First-principles data

| formula | symmetry | case | method | remark | result |
|---|---|---|---|---|---|
| BaAuNiSn₂ | P4/nmm | (100) facet, 7.0 Å slab | r2SCAN meta-GGA | - | mean distance to the nearest neighbour 2.795 Å; distance between the film's outermost nuclei 5.135 Å; shortest distance between two atoms 2.502 Å |
| Mg2SiTe4 | I-42m | - | WC | - | calculated widest gap near the Fermi level 1.856 eV; calculated gap between filled and empty levels 1.856 eV |
| MgAl₆HfN₈ | C2/m | gallium on the aluminum site (site 1 of 3), 1 in every 12 substituted | B1WC | - | calculated widest gap near the Fermi level 2.470 eV; calculated gap between filled and empty levels 2.470 eV |
| BaPdP | P6̄m2 | (112̄0) facet, 8.3 Å slab | r2SCAN meta-GGA | - | surface energy 0.87 J/m² |
| Ti₃SnC | P4/mbm | - | DFT (PBEsol) | - | bulk modulus 162 GPa |
| ZrMoZn4 | F-43m | neutral Zn vacancy, 24-atom cell | r2SCAN meta-GGA | - | density of states within about 0.4 eV of the Fermi level 0.627 states/eV per atom |
| NbMo₁₅ | Pm3̄m | neutral niobium on the molybdenum site (site 4 of 4), periodic cell with 32 atoms | optB88-vdW | - | density of states within about 0.4 eV of the Fermi level 0.602 states/eV per atom |
| CaCu7O12 | Im-3 | neutral N interstitial, 40-atom cell, from the pure elements | PET-OMAD-S (machine-learned potential) | - | defect formation energy 1.61 eV |
| Ru₂Si | C2/m | (100) facet, 14.6 Å slab | PET-OMAD-S (machine-learned potential) | - | surface energy 2.78 J/m² |
| Y₂Ge₂Bi | P4/mbm | neutral yttrium on the bismuth site, 30-atom supercell, referenced to the pure elements | TM | doubtful: it includes the strain energy of another functional's geometry | defect formation energy -0.99 eV |
| FeCoSi | P-62m | - | DFT-LDA | - | density of states within about 0.4 eV of the Fermi level 1.065 states/eV per atom; spin polarisation near the Fermi level -47.14 %; largest spin moment on one atom 2.063 μB |
| Sr₂IrPdO₆ | P1̄ | neutral lithium at an interstitial site, periodic cell with 30 atoms | vdW-DF-cx | - | density of states within about 0.4 eV of the Fermi level 0.430 states/eV per atom; spin polarisation near the Fermi level -24.30 %; net spin moment of the cell 7.235 μB; largest spin moment on one atom 1.107 μB |